DFT results

YCuZn (Pnma) by r²SCAN => principal EFG component V_zz at the Y site 2.22 ×10²¹ V/m², Y quadrupolar asymmetry parameter η_Q 0.38, principal EFG component V_zz at the Cu site 4.38 ×10²¹ V/m², Cu quadrupolar asymmetry parameter η_Q 0.25, Cu quadrupolar coupling magnitude 23.3 MHz, highest-frequency Cu NQR line 11.8 MHz